First-principles data

1. sapphire (Al₂O₃), C_Al defect, charge +1, atom: Al with 6 O at 1.79 to 2.26 Å, 3.1 Å from the defect: r²SCAN Bader charge of Al (ground state) 2.50 e, change in the Bader charge of Al (from the perfect crystal) -0.01 e
2. 2H-AlN, Cl_N defect, in the q = +2 charge state: r²SCAN Bader charge of Al (mean over 3 atoms 2.3 Å from the defect's centre) 2.38 e, Bader charge of Al (one atom 2.5 Å from the defect's centre) 2.40 e, Bader charge of N (mean over 9 atoms 3.1 Å from the defect's centre) -2.39 e, Bader charge of N (mean over 3 atoms 3.2 Å from the defect's centre) -2.39 e, Bader charge of N (one atom 4.7 Å from the defect's centre) -2.43 e